DFT results

| crystal | symmetry | method | remark | mixing energy relative to HgZn₃Te₄ and HgCd₃Te₄ in the Pmm2 structure [meV/atom] |
|---|---|---|---|---|
| HgZnCd₂Te₄ | Pmm2 | r²SCAN-L | doubtful: it includes the strain energy of another functional's geometry | 4.785 |
| HgZn2CdTe4 | Pm | HSE12 | doubtful: it includes the strain energy of another functional's geometry | 4.166 |